First-principles data

Within r2SCAN, La6Ru2Zn (space group C2/m) is found to have a unscreened plasma energy of free electrons of 2.92 eV, a least unscreened plasma energy over polarisations of 2.79 eV, a lowest plasmon of 11.21 eV, a plasmonic quality −ε1/ε2 at 633 nm of 0.07, a sunlight absorbed by an opaque piece of 38 % and a daylight through a 10 nm film of 20 %.
Within r2SCAN+U, Sr2FeRhO6 (space group R-3) is found to have a unscreened plasma energy of free electrons of 2.26 eV, a lowest plasmon of 0.85 eV, a width of clear window above plasmon of 0.13 eV, a sunlight absorbed by an opaque piece of 74 %, a daylight through a 10 nm film of 69 % and a width of hyperbolic range of 0.00 eV.
Ga₆InMg₅ (space group No. 71) was studied in r2SCAN, where its unscreened plasma energy of free electrons equals 8.68 eV, its least unscreened plasma energy over polarisations equals 7.80 eV, its lowest plasmon equals 12.98 eV, its plasmonic quality −ε1/ε2 at 633 nm equals 1.2, its sunlight absorbed by an opaque piece equals 15 % and its daylight through a 10 nm film equals 13 %.
Ga₄Cu₆Ca (space group No. 187) was studied in r2SCAN, where its unscreened plasma energy of free electrons equals 5.88 eV, its least unscreened plasma energy over polarisations equals 5.30 eV, its lowest plasmon equals 13.99 eV, its plasmonic quality −ε1/ε2 at 633 nm equals 0.99, its sunlight absorbed by an opaque piece equals 26 % and its daylight through a 10 nm film equals 31 %.